crystal & symmetry & case & theory & remark & result \\
\hline
diffusion of the Si self-interstitial along the coincidence interface of C54 TiSi2(001) with N-terminated wurtzite AlN(000-1) & - & surface cells 4:9, twist θ = 0.1°, ε(AlN) = 2.5% and 1.9%, a < b < c & RPBE & the same calculation in r2SCAN missed its lab check; an idealized interface & migration barrier (along [110]) 1.46 eV; migration barrier (in the plane, perpendicular to [110]) 1.46 eV; migration barrier in the easiest direction minus the bulk's 1.38 eV; migration barrier in the easiest direction minus the bulk's, plus the segregation energy -1.41 eV \\
hexagonal zirconium boride & P6/mmm, hexagonal & Cd hopping between interstitial positions & PBEsol on r²SCAN geometries & not checked against measurements; a lower path may be missing & migration barrier (along [001]) 4.64 eV; upper bound on the migration barrier (in all three dimensions) 4.71 eV; migration barrier as a true interstitial, never resting on a host atom's site 0.19 eV \\
hexagonal vanadium aluminium carbide & P6$_{3}$/mmc, hexagonal & Ir hopping between interstitial positions & r²SCAN & not checked against measurements & migration barrier (within the (001) plane) 0.17 eV; upper bound on the migration barrier (in all three dimensions) 6.13 eV; solution energy at the highest saddle (against bulk Ir) 2.49 eV \\
tetragonal Ti$_{2}$CN & I4$_{1}$/amd, tetragonal & vacancy-assisted vanadium migration, ordered alloy, substitutional on the Ti site, paired with a Ti vacancy & r²SCAN & not checked against measurements; activation energies built on it missed their lab check & migration barrier (in all three dimensions) 4.24 eV; top of the highest hop in which the guest moves (above the lowest guest-vacancy pair) 4.11 eV \\
cubic columbium carbide & Fm$\bar{3}$m, cubic & Zn hopping between interstitial positions & r²SCAN & not checked against measurements & migration barrier (in all three dimensions) 2.20 eV; solution energy at the highest saddle (against bulk Zn) 9.09 eV \\
diffusion of the pair of substitutional S and a vacancy on Sc sites along the Σ5 (310)[001] symmetric tilt grain boundary in L12 Al3Sc & - & - & r²SCAN & not checked against measurements; a path might leave an antisite behind; a lower path may exist & migration barrier (along [1-30]) 3.72 eV \\
diffusion of the pair of substitutional Ag and a vacancy on Si sites along the (211) twin boundary in C11b WSi2 & - & - & PBEsol & not checked against measurements & migration barrier (along [1-20]) 2.08 eV; migration barrier (along [21-5]) 2.08 eV; migration barrier in the easiest direction minus the bulk's 1.34 eV \\
diffusion of the pair of substitutional Nb and a vacancy on Al sites in bulk CsCl-type IrAl & - & - & r²SCAN & not checked against measurements & migration barrier 3.89 eV \\
diffusion of the interstitial H along the coincidence interface of C54 TiSi2(001) with Ta-terminated WC-type TaN(0001) & - & surface cells 7:19, twist θ = 4.2°, ε(TaN) = -1.2% and -1.8%, a < b < c & r²SCAN & this method missed its lab check; an idealized interface; the host has moments that may be an artifact; not relaxed in its magnetic state & migration barrier (along [110]) 0.82 eV; migration barrier (in the plane, perpendicular to [110]) 0.82 eV; migration barrier in the easiest direction minus the bulk's 0.43 eV; migration barrier in the easiest direction minus the bulk's, plus the segregation energy -0.26 eV \\
Mo2N & I41/amd & Mg migration by the interstitial mechanism & optB86b-vdW on r²SCAN geometries & not checked against measurements; the host's order may not be its lowest; the perfect host can distort, which makes this less sure; a lower path may be missing & migration barrier (in all three dimensions) 0.59 eV; solution energy at the highest saddle (against bulk Mg) 6.21 eV \\
hexagonal Ti$_{2}$AlN & P6$_{3}$/mmc, hexagonal & vacancy-assisted Bi migration, substitutional on the Al site, paired with V_Al & r²SCAN & not checked against measurements; activation energies built on it missed their lab check & migration barrier (within the (001) plane) 0.80 eV; top of the highest hop in which the guest moves (above the lowest guest-vacancy pair) 0.47 eV \\
cubic Mo$_{3}$Al & Pm$\bar{3}$n, cubic & vacancy-assisted Ta migration, substitutional on the Mo site, paired with V_Mo & PBEsol on r²SCAN geometries & not checked against measurements; an upper bound; activation energies built on it missed their lab check & migration barrier (along [100]) 3.71 eV; upper bound on the migration barrier (in all three dimensions) 3.71 eV; top of the highest hop in which the guest moves (above the lowest guest-vacancy pair) 3.44 eV \\
Σ3 (111)[1$\bar{1}$0] symmetric tilt grain-boundary diffusion of the substitutional Si–vacancy pair, vacancy on Ni sites, in CsCl-type NiAl & - & - & RPBE & not checked against measurements; a path might leave an antisite behind; a lower path may exist & migration barrier (along [1-10]) 1.93 eV; migration barrier (along [11-2]) 1.93 eV \\
cubic OsAl & Pm$\bar{3}$m, cubic & vacancy-assisted Be migration, substitutional on the Os site, paired with V_Os & optB86b-vdW on r²SCAN geometries & not checked against measurements; an upper bound; activation energies built on it missed their lab check & migration barrier (in all three dimensions) 2.75 eV; top of the highest hop in which the guest moves (above the lowest guest-vacancy pair) 2.38 eV \\
cubic iridium & Fm$\bar{3}$m, cubic & vacancy-assisted Sb migration, substitutional on the Ir site, paired with V_Ir & PBEsol on r²SCAN geometries & not checked against measurements & migration barrier (in all three dimensions) 2.83 eV; top of the highest hop in which the guest moves (above the lowest guest-vacancy pair) 0.80 eV; solute-vacancy binding energy (positive if they attract) 0.61 eV \\
diffusion of the pair of substitutional Cl and a vacancy on Ni sites along the (101) twin boundary in MnP-type NiSi & - & - & RPBE & not checked against measurements; a lower path may exist & migration barrier (along [-101]) 2.19 eV \\
orthorhombic titanium monosilicide & Pnma, orthorhombic & vacancy-assisted Bi migration, on the Si site, paired with a V_Si, axes b < c < a & PBEsol on r²SCAN geometries & not checked against measurements; an upper bound; activation energies built on it missed their lab check & migration barrier (along [010]) 3.82 eV; upper bound on the migration barrier (in all three dimensions) 4.43 eV; top of the highest hop in which the guest moves (above the lowest guest-vacancy pair) 0.33 eV \\
theta-aluminum(III) oxide & - & N–vacancy pair moving on the O sublattice, path: the lowest for long-range travel along one line, charge -1 & HSE06 & not checked against measurements & migration barrier 4.65 eV \\
trigonal Ni$_{2}$Al$_{3}$ & P$\bar{3}$m1, trigonal & vacancy-assisted Na migration, substitutional on the Ni site, paired with V_Ni & r²SCAN & not checked against measurements; an upper bound; activation energies built on it missed their lab check & migration barrier (within the (001) plane) 2.71 eV; upper bound on the migration barrier (in all three dimensions) 3.53 eV; top of the highest hop in which the guest moves (above the lowest guest-vacancy pair) 2.00 eV \\
hexagonal rhenium & P6$_{3}$/mmc, hexagonal & vacancy-assisted Pd migration, substitutional on the Re site, paired with V_Re & optB86b-vdW on r²SCAN geometries & not checked against measurements & migration barrier (within the (001) plane) 1.83 eV; upper bound on the migration barrier (in all three dimensions) 1.95 eV; top of the highest hop in which the guest moves (above the lowest guest-vacancy pair) 1.83 eV; solute-vacancy binding energy (positive if they attract) 0.10 eV \\
diffusion of the interstitial B in bulk θ-CuAl2 & - & - & PBEsol & the same calculation in r2SCAN missed its lab check & migration barrier 0.27 eV \\
NbSi2 & P6222 & Au migration by the vacancy mechanism, on Si's site, paired with a vacancy of Si & r²SCAN & not checked against measurements; activation energies built on it missed their lab check & migration barrier (along [001]) 0.93 eV; upper bound on the migration barrier (in all three dimensions) 1.07 eV; top of the highest hop in which the guest moves (above the lowest guest-vacancy pair) 0.65 eV \\
orthorhombic titanium disilicide & Cmcm, orthorhombic & Os hopping between interstitial positions, lattice constants a < c < b & r²SCAN & not checked against measurements & migration barrier (along [100]) 3.43 eV; upper bound on the migration barrier (within the (010) plane) 3.62 eV; upper bound on the migration barrier (in all three dimensions) 4.83 eV; solution energy at the highest saddle (against bulk Os) 4.91 eV \\
hexagonal molybdenum monocarbide & P$\bar{6}$m2, hexagonal & vacancy-assisted Be migration, substitutional on the C site, paired with V_C & optB86b-vdW on r²SCAN geometries & not checked against measurements; activation energies built on it missed their lab check & migration barrier (within the (001) plane) 2.28 eV; upper bound on the migration barrier (in all three dimensions) 4.25 eV; top of the highest hop in which the guest moves (above the lowest guest-vacancy pair) 0.79 eV \\